Calculated properties

rev-vdW-DF2//r2SCAN+rVV10 run on otherwise clean GaN(10-10), reaction Cl* + H* → HCl(g) (recombinative desorption) at two top atoms that face each other across a trough (Ga-Cl and N-H), 1.32 nm² cell (remark: not checked against measurements) finished: reaction energy ΔE_r to the isolated products = 2.62 eV
HSE06-D3(BJ)//r2SCAN+rVV10 run on α-cristobalite SiO2(101) with 4.9 single silanols per nm², reaction O-GaEt2* + H2O2 → O-GaEt(OOH)* + C2H6 (co-reactant's ligand exchange; following O-H* + GaEt3 → O-GaEt2* + C2H6; the grafted Ga is bonded to one O and one OH of the surface), 1.63 nm² cell (remark: not checked against measurements) finished: energy of reaction ΔE_r (reactants and products both separated) = -0.78 eV, final-state energy with the by-product desorbed, referenced to the isolated reactants (best site found) = -1.05 eV, ΔE_rxn from separated reactants to products still adsorbed on the surface = -0.85 eV, energy change on desorption of the product molecule (adsorbed → gas) = 0.07 eV
RPBE//rev-vdW-DF2 run on reaction cyclo[C(CH3)(SiCl2)CHCHCHCH]* → cyclo[C(CH3)(SiCl)CHCHCHCH]* + Cl* on Si-terminated HfSi(210) (axes b < c < a) (remark: not checked against measurements) finished: ΔE of reaction with adsorbates at infinite separation = -0.90 eV
RPBE//rev-vdW-DF2 run on the reaction CH2CHC* → CHCHC* + H* on Al/Cu-terminated η2-CuAl(001) (axes b < c < a) (remark: not checked against measurements) finished: ΔE of reaction with adsorbates at infinite separation = 0.57 eV
optB88-vdW//rev-vdW-DF2 run on MoOBr2* → MoBr2* + O* on the Mo/Si-terminated (110) surface of tetragonal MoSi2 (remark: this method puts whole depositions too far uphill) finished: ΔE of reaction with adsorbates at infinite separation = 0.38 eV
optB88-vdW//rev-vdW-DF2 run on cyclo[C(CH3)(SiCl2)CHCHCHCH]* + * → cyclo[C(CH3)(SiCl)CHCHCHCH]* + Cl* on Si-terminated ZrSi2(021), Miller indices referred to axes with c < a < b (remark: not checked against measurements) finished: ΔE of reaction with adsorbates at infinite separation = -0.52 eV
r2SCAN+rVV10//rev-vdW-DF2 run on on Ni(111), the step Ni(CH3CH(CH3)NCHCHNC(CH3)CH3)(a) → Ni(a) + CH3CH(CH3)NCHCHNC(CH3)CH3(a) (remark: this method puts whole depositions too far uphill) finished: ΔE of reaction with adsorbates at infinite separation = 0.34 eV
rev-vdW-DF2//r2SCAN+rVV10 run on dimerized Si0.5Ge0.5(100)-(2×1) with all dimer atoms singly capped by fluorine, etch step (*GeF)(*Si)2SiF + F2(g) → (*Si)2SiF2 + *GeF2 (F2 breaking the Si-Ge dimer bond), silicon atom with starting bonds of 1.59 Å to fluorine, 2.35 and 2.35 Å to silicon and 2.47 Å to germanium, losing the 2.47 Å bond, 1.22 nm² simulation cell (remark: not checked against measurements; one random arrangement of the alloy) finished: product energy minus the sum of the isolated reactant energies = -7.26 eV